Simulation summary

Y5N6 (I4/mmm) / r2SCAN / calculated density: 5.63 g/cc / formation energy with respect to competing phases: 162 meV/atom / energy of cohesion: 6.11 eV atom⁻¹ / N(EF): 0.20 per eV per atom
CsTaWO5F2 (Cm) / r2SCAN+rVV10 / calculated density: 6.51 g/cc / formation energy with respect to competing phases: 25 meV/atom / energy of cohesion: 6.26 eV atom⁻¹
Rb2Ca3Si4Te4O24 (R-3) / r2SCAN+rVV10 / calculated density: 4.37 g/cc / formation energy with respect to competing phases: 157 meV/atom / energy of cohesion: 5.00 eV atom⁻¹ / N(EF): 0.31 per eV per atom
Hf2Si3Te (Cmcm) / r2SCAN+rVV10 / calculated density: 8.22 g/cc / formation energy with respect to competing phases: -4 meV/atom / energy of cohesion: 5.76 eV atom⁻¹ / N(EF): 0.19 per eV per atom
LaIrO5 (P-1) / r2SCAN / calculated density: 6.62 g/cc / formation energy with respect to competing phases: 147 meV/atom / energy of cohesion: 5.26 eV atom⁻¹ / N(EF): 0.15 per eV per atom
Ta13C12Sb (R-3m) / r2SCAN / calculated density: 14.15 g/cc / formation energy with respect to competing phases: 38 meV/atom / energy of cohesion: 8.23 eV atom⁻¹ / N(EF): 0.31 per eV per atom
Hf2Ni (I4/mcm) / r2SCAN / calculated density: 12.98 g/cc / formation energy with respect to competing phases: 13 meV/atom / energy of cohesion: 6.11 eV atom⁻¹ / N(EF): 0.65 per eV per atom
Ni3Cu2Be4Bi (P4/nmm) / r2SCAN / calculated density: 7.62 g/cc / energy of cohesion: 4.18 eV atom⁻¹ / N(EF): 0.377 per eV per atom
Zn20W6ON24Te (P3) / r2SCAN / calculated density: 7.34 g/cc / formation energy with respect to competing phases: 45 meV/atom / energy of cohesion: 4.22 eV atom⁻¹
Ta2WC3 (P-6m2) / r2SCAN / calculated density: 14.77 g/cc / formation energy with respect to competing phases: 76 meV/atom / energy of cohesion: 8.23 eV atom⁻¹ / N(EF): 0.13 per eV per atom
(N2)(N2O4) (P4_2/mnm) / r2SCAN+rVV10 / calculated density: 1.63 g/cc / formation energy with respect to competing phases: 22 meV/atom / energy of cohesion: 3.99 eV atom⁻¹; vs experimental value: (N2)(N2O4) (solid, P21/c): density = 1.556 g/cm³ (78 K)
SnSi23 (P3m1) / r2SCAN / calculated density: 2.56 g/cc / formation energy with respect to competing phases: 28 meV/atom / energy of cohesion: 4.58 eV atom⁻¹
YZn2 (Imma) / r2SCAN / calculated density: 6.17 g/cc / formation energy with respect to competing phases: -50 meV/atom / energy of cohesion: 2.81 eV atom⁻¹ / N(EF): 0.52 per eV per atom
PaSiSe (P4/nmm) / r2SCAN / calculated density: 8.65 g/cc / N(EF): 0.83 per eV per atom
GdCrO4 (I41/amd) / r2SCAN / calculated density: 5.57 g/cc / formation energy with respect to competing phases: -14 meV/atom / energy of cohesion: 5.94 eV atom⁻¹
HgSnBi2 (Pmmn) / r2SCAN+rVV10 / calculated density: 10.53 g/cc / formation energy with respect to competing phases: 95 meV/atom / energy of cohesion: 2.23 eV atom⁻¹ / N(EF): 0.43 per eV per atom
KCuTeO5 (P21/m) / r2SCAN+rVV10 / calculated density: 4.29 g/cc / formation energy with respect to competing phases: 4 meV/atom / energy of cohesion: 3.92 eV atom⁻¹
Ni6GeAsP (P-62c) / r2SCAN / calculated density: 8.43 g/cc / energy of cohesion: 4.58 eV atom⁻¹ / N(EF): 0.556 per eV per atom
ordered Mg0.75Cd0.25Te (P-43m) / r2SCAN+rVV10 / calculated density: 4.29 g/cc / formation energy with respect to competing phases: 2 meV/atom / energy of cohesion: 2.98 eV atom⁻¹
Ru3Pt2 (P4/nmm) / r2SCAN / calculated density: 16.19 g/cc / formation energy with respect to competing phases: 5 meV/atom / energy of cohesion: 6.07 eV atom⁻¹ / N(EF): 0.78 per eV per atom
La5Pt2Bi3Sb2 (P-3m1) / r2SCAN+D4 / calculated density: 8.81 g/cc / formation energy with respect to competing phases: 6 meV/atom / N(EF): 0.11 per eV per atom
CuMg4O5 (C2/m) / r2SCAN+U / calculated density: 4.27 g/cc / formation energy with respect to competing phases: 33 meV/atom
Hg2ScIn3Sn2S12 (C2/m) / r2SCAN+rVV10 / calculated density: 5.00 g/cc / formation energy with respect to competing phases: 31 meV/atom / energy of cohesion: 3.63 eV atom⁻¹
TlLaTe2 (R-3m) / r2SCAN / calculated density: 6.48 g/cc / formation energy with respect to competing phases: -32 meV/atom / energy of cohesion: 3.99 eV atom⁻¹